First-principles data

[r2SCAN meta-GGA] HfSi₄TiZr₂ (No. 6), neutral Si interstitial, 32-atom cell: N(E) within ~0.4 eV of EF = 0.334 states/eV per atom
[PBE+D3] Ga₂SSe (No. 164), two-dimensional crystal, 1 layer: cleavage energy = 0.27 J/m2
[DFT-LDA] STa₂Te₃, two-dimensional crystal (remark: doubtful: it includes the strain energy of another functional's geometry): ΔE_mix vs. isostructural 2D TaS₂ and 2D TaTe₂ = -14.56 meV per atom
[GGA-PBEsol] Ge₂SiSn (No. 186) (remark: doubtful): N(E) within ~0.2 eV of EF = 0.045 states/eV per atom
[PBE+D3(BJ)] MnBi2Se2Te2 (R-3m), sheet, 2 layers: ionization potential = 4.59 eV
[HSE06 hybrid DFT] Ge3SnSi2N8 (Pm): calculated E_gap = 3.66 eV
[GGA-PBEsol] GeO₄Si(1 1 0) (No. 20), 15.0 Å film: ionization potential = 8.29 eV
[SevenNet-0+D3(BJ) (machine-learned potential)] S₂Se₄Sn₃ (No. 12): enthalpy of formation = -0.45 eV per atom
[GGA-PBEsol] disodium acetylide(1 1 0) (No. 142), 11.9 Å film: ⟨dNN⟩ = 1.898 Å, film thickness measured between the outermost atomic centers = 10.46 Å, smallest interatomic separation = 1.261 Å
[PBE+D3] hexagonal trilithium phosphide(11-20) (No. 194), 10.6 Å film: CBM depth below vacuum = 3.30 eV
[r2SCAN meta-GGA] CoO₄Zn₃ (No. 6), Al on the Zn site (site 3 of 3), 1 in 12 (remark: doubtful): N(E) within ~0.4 eV of EF = 0.071 states/eV per atom
[HSE06@PBE] germanium disulphide (No. 137), two-dimensional crystal, 4 layers: ionization potential = 6.34 eV
[DFT-LDA] Cd₃S₂Se(11-20) (No. 164), 7.7 Å film: ionization potential = 5.30 eV
[GGA-PBE] PtSi₂Zr(0 1 0) (No. 26), 20.8 Å film: N(E) within ~0.2 eV of EF = 0.613 states/eV per atom
[r2SCAN+D3(BJ)] rhombohedral diantimony triselenide, two-dimensional crystal, 2 layers: cleavage energy = 0.33 J/m2
[HSE06@PBE] lithium bromide, thin film exposing the (001) face, about 14 Å thick, with Ag for the outermost Li: CBM depth below vacuum = 3.38 eV
[PBE+D3(BJ)] rock-salt LiCl (Fm-3m), (110) surface, 14.6 Å film: calculated E_gap = 5.19 eV [experiment: bulk LiCl (Fm-3m): band gap 9.5 eV (approximate, exciton absorption not clearly separated, optical absorption)]
[GGA-PBEsol] IrRuSe₄ (No. 14): enthalpy of formation = -0.39 eV per atom
[DFT-LDA] C₂SiZr(11-20) (No. 160), 6.6 Å film: calculated E_gap = 0.71 eV
[PET-OMAD-S (machine-learned potential)] thallium hexachlorostannate (No. 225): enthalpy of formation = -1.04 eV per atom
[HSE06 hybrid DFT] Ba₃HfO₉Ti₂ (No. 25), vanadium on the Ti site, 1 in 4 (remark: doubtful): calculated largest eigenvalue gap in the neighborhood of the Fermi level = 2.644 eV
[GGA-PBEsol] MoSi₂Ti(0 1 0) (No. 11), 4.0 Å film: γ_surf = 2.12 J/m2
[HSE06+D3(BJ)] AsGaInP (No. 8): calculated largest eigenvalue gap in the neighborhood of the Fermi level = 0.870 eV, calculated highest occupied to lowest unoccupied eigenvalue gap = 0.870 eV
[r2SCAN+rVV10] Al3As2Sb (P3m1), (11-20) surface, 4.1 Å film: ionization potential = 5.75 eV